DFT results

Compound & Space group & System & Method & Result \\
\hline
Hf4 S5 Se5 Ti1 & P3m1 & (0001) in-plane biaxial strain of -1% & rVV10 & volume 23.3 Å³/atom \\
Ba5 Ca2 Sr3 Zn2 & I4mm & ordered I4mm structure with 53% unlike-atom pairs & PET-OMat-S (machine-learned potential) & softest optical mode frequency at q = 0 (negative if unstable) 28.60 cm⁻¹ \\
Ga3Al2P4Sb & R3m & - & DFT (PBEsol) & ΔH$_{f}$ -0.36 eV/atom \\
TlCdCrBr6 & P312 & - & DFT (PBEsol) & highest spin magnetic moment among all atomic sites 2.877 μ_B; magnetocrystalline anisotropy energy E$_{MCA}$ (positive favors an easy axis) -0.004 meV per atom; uniaxial magnetocrystalline anisotropy constant K$_{u}$ (positive for easy axis) -0.021 MJ/m³; orbital moment of the most magnetic element 0.016 μ_B \\